a-SiO2 terminated by OH at an areal density of 4.1 nm⁻², band of the bend of OH bonded to Si (mixed with the Si-O stretch of OH bonded to Si; motion of the slab's own bonds; one mode per cell) at the reacting site after the step O-H* + O-Ru(EtCp)* → (O)2Ru* + EtCpH (earlier: Ru(EtCp)(dmpd) binds at O-H and loses dmpd as Hdmpd; dmpd = 2,4-dimethylpentadienyl), lateral cell size 1.5 nm² by r2SCAN+rVV10 (remark: not checked against measurements; one small patch, and a learned potential made the glass; the product may have lower forms) -> infrared intensity per cell for polarization perpendicular to the surface 63 km/mol